Simulation summary

## monoclinic Cu2 Sn1 Te3 (space group Cm), Cm order
WC results
remark: doubtful: it includes the strain energy of another functional's geometry
configurational energy (Imm2 ordering taken as zero): 33.58 meV atom⁻¹

## orthorhombic Mo1 N4 W3 (space group Fmm2)
mBEEF results
remark: doubtful: it includes the strain energy of another functional's geometry
configurational energy (Imm2 ordering taken as zero): 1.051 meV atom⁻¹

## Na3BrI2 (space group P1), Cm order with 56% unlike pairs
HSE results
remark: doubtful: it includes the strain energy of another functional's geometry
configurational energy (Imm2 ordering taken as zero): 0.014 meV atom⁻¹

## monoclinic Pd1 Rb2 S1 Se1 (space group C2/m), C2/m order with 100% unlike pairs
r²SCAN results
configurational energy (Imm2 ordering taken as zero): 0.780 meV atom⁻¹